Computed values

Crystal & Space group & System & Method & Remark & Result \\
\hline
AlN (wurtzite), Zn content 16.7% and Si content 16.7% of cation sites & - & (0001)-oriented film at +2% biaxial strain, single Al$_{32}$Zn$_{8}$Si$_{8}$N$_{48}$ special quasirandom structure & r2SCAN+rVV10 & this method missed its lab check & basal-plane high-frequency permittivity ε$_{∞}$,11, 3 ∥ c 4.53; electronic contribution-only relative permittivity ε$_{∞}$,33, 3 ∥ c 4.66 \\
hydroxylated α-Al$_{2}$O$_{3}$(0001) slab bearing 15.3 bridging OH per square nanometer of surface & - & band of the symmetric C-H stretch of CH3 bonded to N (2 modes per cell) at the reacting site after the step O-H* + SiMe2(NMe2)2 → O-SiMe2(NMe2)* + HNMe2, computational cell 1.4 nm² in area & PBEsol & not checked against measurements; the product may have lower forms & infrared intensity per cell for polarization perpendicular to the surface 390 km/mol \\
AlH(CH3)2 adsorbed on Al/Ni-terminated NiAl(110) precovered with 7.5 Cl per nm² & - & 0.94 nm² cell & rev-vdW-DF2 & the layer rearranges into a higher form than its reference, and a lower one may exist & smallest bond length between Al of the adsorbate and Ni of the surface 2.53 angstrom; shortest aluminum-aluminum bond from adsorbate to surface 2.81 angstrom; smallest bond length between C of the adsorbate and Al of the surface 2.42 angstrom; smallest bond length between H of the adsorbate and Ni of the surface 1.53 angstrom; longest Al–C bond in the adsorbed species 2.04 angstrom; adsorbate Al–H bond length 1.90 angstrom \\
gaseous TaBr & - & name: tantalum monobromide & ωB97M-V//ωB97X-D3(BJ) & not checked against measurements; includes a large, rough spin-orbit shift; a ground state's spin is unsure & vertical ionization energy 7.59 eV; AIE 7.52 eV \\
gaseous PtOBr & - & name: bromooxoplatinum & B2GP-PLYP-D3(BJ)//ωB97X-D3(BJ) & a ground state's spin is unsure & quartet–doublet electronic energy gap (E$_{Q}$ − E$_{D}$) 0.09 eV \\
InGaZnO$_{4}$ (amorphous, low density, 5.53 g/cm³) & - & O atom (bonded to 1 In, 1 Ga and 1 Zn at 1.84 to 2.10 Å), pristine, quenched model 3 & HSE06 on r2SCAN geometries & such values missed their lab check; a learned potential made the glass & C_Q(¹⁷O) 5.83 MHz \\
amorphous SiO$_{2}$ film surface with an areal OH density of 4.1/nm² & - & reaction [CHO2]* + Hf(NMe2)4 → NMe2* + [CHO2]Hf(NMe2)3 (Hf(NMe2)4 = tetrakis(dimethylamido)hafnium) at a full inhibitor layer of HCOOH (bound by HCOOH + OH* → CHO2* + H2O; 4.1 per nm²), 1.45 nm² of surface per supercell & rev-vdW-DF2//r2SCAN+rVV10 & not checked against measurements; one patch of a glass that a learned potential made; the slab has a lower form & reaction energy from the separated reactants to the adsorbed products -1.62 eV; reaction energy including product desorption, relative to the separated reactants -1.07 eV \\
wurtzite aluminum nitride & P6$_{3}$mc, no. 186 & Sc$_\text{Al}$, ground-state structure at each charge state q & r²SCAN & not checked against measurements & V$_{rel}$ (q = 0) 7.0 Å3; slope of the defect formation energy versus biaxial strain in the (001) plane (tensile positive) for charge state 0 -180 meV/%; strain derivative of the defect formation energy under uniaxial tension along [100], charge state 0 -64 meV/% \\